According to r2SCAN+rVV10, P4/nmm LaOF(001) on Cmcm BaZnOS(010) has a work of separation per unit area of 1.28 J m⁻², a minimum distance across the interface d_min of 2.52 angstrom and an interfacial dipole of -0.584 eV.
At the r2SCAN+rVV10 level, SmRh(100)/KI(100) (remark: this method failed a lab check: work of separation) shows a work of separation per unit area of 0.811 J m⁻².
At the r2SCAN+rVV10 level, ThOS(001)/GaAs(100) shows a work of separation per unit area of 1.01 J m⁻², a minimum distance across the interface d_min of 2.57 angstrom and an interfacial dipole of -0.0621 eV.
At the r2SCAN+rVV10 level, Pm-3m Sr3BiN(110) on F-43m CuI(110) shows a work of separation per unit area of 0.615 J m⁻², a minimum distance across the interface d_min of 2.54 angstrom and an interfacial dipole of -2.07 eV.
At the r2SCAN+rVV10 level, NdScO3(100)/tetragonal BaTiO3(110) shows a work of separation per unit area of 2.83 J m⁻², a minimum distance across the interface d_min of 1.97 angstrom and an interfacial dipole of -0.0136 eV.
At the r2SCAN+rVV10 level, TiRu(100)/Ti2N(110), fit 3 shows a work of separation per unit area of 5.88 J m⁻², a minimum distance across the interface d_min of 2.40 angstrom and a V_CPD of 0.527 eV.
At the r2SCAN+rVV10 level, Pm-3m Ti3InN(111) on Cmcm CaTi2O4(010) shows a work of separation per unit area of 3.19 J m⁻², a minimum distance across the interface d_min of 2.11 angstrom and a V_CPD of 1.09 eV.
At the r2SCAN+rVV10 level, P-3m1 La2O2Se(0001) on F-43m GaAs(111)B shows a work of separation per unit area of 0.934 J m⁻², a minimum distance across the interface d_min of 1.83 angstrom and an interfacial dipole of -1.03 eV.
According to r2SCAN+rVV10, Mg2Sn(111)/GaAs(111)A, fit 3 has a work of separation per unit area of 1.00 J m⁻², a minimum distance across the interface d_min of 2.72 angstrom and an interfacial dipole of -1.00 eV.
According to r2SCAN+rVV10, ScRh3(100)/SrTe(100) (remark: this method failed a lab check: work of separation) has a work of separation per unit area of 1.48 J m⁻².
According to r2SCAN+rVV10, Pmn21 Ag3PS4(010) on R-3 BaSnF6(11-20) has a work of separation per unit area of 0.231 J m⁻², a minimum distance across the interface d_min of 2.68 angstrom and an interfacial dipole of -0.121 eV.
According to r2SCAN+rVV10, InVO4(112)/TlI(010) has a work of separation per unit area of 0.544 J m⁻², a minimum distance across the interface d_min of 2.55 angstrom and an interfacial dipole of 1.62 eV.
At the r2SCAN+rVV10 level, RuAl2(001)/cubic GaN(110) shows a work of separation per unit area of 2.00 J m⁻², a minimum distance across the interface d_min of 1.93 angstrom and an interfacial dipole of -0.0531 eV.
At the r2SCAN+rVV10 level, P-62m CaP(10-10) on I4mm BaSrTi2O6(100) [perovskite (110)] shows a work of separation per unit area of 1.30 J m⁻², a minimum distance across the interface d_min of 1.67 angstrom and an interfacial dipole of -1.39 eV.
According to r2SCAN+rVV10, Pm-3m BaZrO3(100) on I4/mmm Ba2ZnN2(001), fit 3 has a work of separation per unit area of 2.41 J m⁻², a minimum distance across the interface d_min of 2.05 angstrom and an interfacial dipole of 2.62 eV.
According to r2SCAN+rVV10, rhombohedral LaAlO3(10-14)/cubic ZnS(110) has a work of separation per unit area of 1.38 J m⁻², a minimum distance across the interface d_min of 1.99 angstrom and an interfacial dipole of -1.45 eV.
At the r2SCAN+rVV10 level, I41/amd Mo2N(100) on Fm-3m Au(111), fit 3 shows a work of separation per unit area of 2.61 J m⁻², a minimum distance across the interface d_min of 2.74 angstrom and a V_CPD of -1.05 eV.
According to r2SCAN+rVV10, InPO4(010)/MgF2(101) has a work of separation per unit area of 0.780 J m⁻², a minimum distance across the interface d_min of 1.91 angstrom and an interfacial dipole of 0.932 eV.
According to r2SCAN+rVV10, Pnma GdAlO3(100) on Fm-3m BaTe(100) has a work of separation per unit area of 1.07 J m⁻², a minimum distance across the interface d_min of 2.66 angstrom and an interfacial dipole of 0.0848 eV.
At the r2SCAN+rVV10 level, Cmcm SrSn(001) on Fm-3m Rb2S(111), fit 2 (remark: this method failed a lab check: work of separation) shows a work of separation per unit area of 0.489 J m⁻².
At the r2SCAN+rVV10 level, ScAlO3(001)/Y2O3(110) shows a work of separation per unit area of 1.89 J m⁻², a minimum distance across the interface d_min of 2.02 angstrom and an interfacial dipole of 1.68 eV.
At the r2SCAN+rVV10 level, ZrPtGe(001)/Au(111) shows a work of separation per unit area of 2.62 J m⁻², a minimum distance across the interface d_min of 2.65 angstrom and a V_CPD of -0.767 eV.
According to r2SCAN+rVV10, P42/mnm GeO2(100) on Ibam SiS2(010) has a work of separation per unit area of 0.194 J m⁻², a minimum distance across the interface d_min of 3.22 angstrom and an interfacial dipole of 0.141 eV.
At the r2SCAN+rVV10 level, RuGe(110)/cubic HfO2(110) shows a work of separation per unit area of 1.56 J m⁻², a minimum distance across the interface d_min of 1.84 angstrom and an interfacial dipole of 1.65 eV.
According to r2SCAN+rVV10, ZnGa2S4(100)/In2O3(100) has a work of separation per unit area of 1.21 J m⁻², a minimum distance across the interface d_min of 1.83 angstrom and an interfacial dipole of -0.299 eV.
At the r2SCAN+rVV10 level, PtCoO2(01-12)/Ba3P4(110) (remark: this method failed a lab check: work of separation) shows a work of separation per unit area of 1.62 J m⁻².
According to r2SCAN+rVV10, Au(100)/Mg3P2(110), fit 2 (remark: this method failed a lab check: work of separation) has a work of separation per unit area of 1.64 J m⁻².
At the r2SCAN+rVV10 level, Cmce Ga(001) on R-3c Ti2O3(01-12), fit 3 shows a work of separation per unit area of 0.961 J m⁻², a minimum distance across the interface d_min of 2.00 angstrom and a V_CPD of 1.30 eV.
According to r2SCAN+rVV10, tetragonal MoO2(100)/Ti2AlN(0001) has a work of separation per unit area of 5.07 J m⁻², a minimum distance across the interface d_min of 1.93 angstrom and a V_CPD of 1.48 eV.
At the r2SCAN+rVV10 level, NaTmS2(10-14)/Si(100) shows a work of separation per unit area of 1.20 J m⁻², a minimum distance across the interface d_min of 2.27 angstrom and an interfacial dipole of -1.80 eV.
According to r2SCAN+rVV10, P63/mmc AgCoO2(10-10) on F-43m SiGe(110) has a work of separation per unit area of 1.79 J m⁻², a minimum distance across the interface d_min of 1.70 angstrom and an interfacial dipole of 0.175 eV.
According to r2SCAN+rVV10, I-42d CuGaS2(110) on C2/m As2Te3(001) has a work of separation per unit area of 0.269 J m⁻², a minimum distance across the interface d_min of 2.42 angstrom and an interfacial dipole of 0.536 eV.